Computed values

Crystal, Symmetry, System, Method, DOS within ~0.4 eV of EF [states/eV per atom]
Sr₂Pt₅Cd₅, Amm2, "barium on the strontium site (Ba_Sr), 16.7% Ba doping", DFT-r2SCAN, 0.387